Calculated properties

In the lab, MnPt (P4/mmm) shows a Néel temperature of 973 K. r2SCAN fit to orders, Monte Carlo predicts that MnPt (space group P4/mmm) (transition: Néel) has a Néel temperature from energy mapping of 722 K.